* (101) face of α-cristobalite (SiO$_{2}$) bearing 4.9 single silanols (≡Si–OH) per square nanometre, reaction O-AlMeCl* + H2 → O-AlHCl* + CH4 (co-reactant's ligand exchange; following O-H* + AlMe2Cl → O-AlMeCl* + CH4; the grafted Al is bonded to one O and one OH of the surface), 1.63 nm² supercell: transition-state theory on rev-vdW-DF2//r²SCAN+rVV10 (remark: r2SCAN+rVV10 missed its lab check on barriers) log10 of the reaction rate per free site (s⁻¹) from the gas phase at 1 Torr and 100 °C -21.8, log10 of the reaction rate per free site (s⁻¹) from the gas phase at 1 Torr and 200 °C -16.5, log10 of the reaction rate per free site (s⁻¹) from the gas phase at 1 Torr and 300 °C -13.0, log10 of the reaction rate per free site (s⁻¹) from the gas phase at 1 Torr and 400 °C -10.6